Simulation summary

Compound	Space group	Case	Functional	Heat of solution of B on C's site [eV]	Heat of solution of B on C's site at saturation [eV]	Change of volume by one atom of B on C's site [Å³]
TaV2C	#63	dilute B dopant	r2SCAN meta-GGA	-1.79	0.09	2.5
rock-salt tantalum(IV) carbide	#225	dilute B dopant	r2SCAN meta-GGA	-0.45	0.30	1.8
ZrNbC2	#166	dilute B dopant	r2SCAN meta-GGA	0.38	1.01	2.3
ZrTiC2	R-3m	dilute B solute	r2SCAN meta-GGA	0.20	1.36	2.5
B1 columbium carbide	-	dilute B dopant	r2SCAN meta-GGA	-0.01	0.57	1.8
HfZr3C2	#164	dilute B dopant	r2SCAN meta-GGA	-1.26	0.33	2.8
Ti2NbC2	#15	dilute B dopant	r2SCAN meta-GGA	-0.83	0.95	2.0